Formula & Space group & System & Functional & Surface energy per unit area [J m⁻²] \\
\hline
(102) LiGaGe$_2$N$_4$ surface & I$\bar{4}$2m, #121 & - & DFT-r2SCAN & 1.98 \\
MgGa2SiP4 & I-42m & (102) surface & DFT-r2SCAN & 0.89 \\